Computed values

compound  symmetry  theory  volume [Å³/atom]
HfTiRuPtSb2  Cc  SevenNet-l3i5 (machine-learned potential)  20.6